crystal & symmetry & method & remark & mixing enthalpy with respect to Pm GeSi$_2$N$_4$ and Pm GeHf$_2$N$_4$ [meV/atom] \\
\hline
Ge$_2$Hf$_3$SiN$_8$ & Pm, No. 6 & DFT-PBE & doubtful: it includes the strain energy of another functional's geometry & 33.20 \\
GeHfSiN4 & Pm & DFT-PBEsol & doubtful: the cell and its end members may not have kept one structure & 37.65 \\